Computed values

Ca4PCl5 in C2/m, no. 12 by PET-OMat-S (machine-learned potential) => bulk modulus 22 GPa
SrIrZn2 in R3m by PBEsol => bulk modulus 68 GPa
PdCuSb2 in P-3m1, no. 164 by PET-OMAD-S (machine-learned potential) => bulk modulus 96 GPa
ordered YSc0.5In0.5N2 in P4/mmm, no. 123 by PET-MAD-S 1.6 (machine-learned potential) => bulk modulus 168 GPa